{"compound": "CaEu2Zn", "space_group": "P4/mmm", "method": "r²SCAN", "shear modulus [GPa]": 16, "Young modulus [GPa]": 39}
{"compound": "LiGa4As3Se2", "space_group": "I-4m2", "method": "r2SCAN+rVV10", "V/N [Å³/atom]": 22.6}